According to r²SCAN+rVV10, Ga2GeSe2 [No. 156] has an E_form of -0.5 eV atom⁻¹.
According to a learned potential, on a structure that the potential relaxed and DFT didn't, Al3IrLi3 [No. 160] has a volume after relaxation with a machine-learning interatomic potential instead of DFT of 14.23 Å³/atom, a formation energy from a machine-learning potential on its own relaxed structure without DFT relaxation of -0.447 eV atom⁻¹ and a ΔE_MLIP vs. competing phases (MLIP-relaxed, not DFT-relaxed) of 55 meV/atom.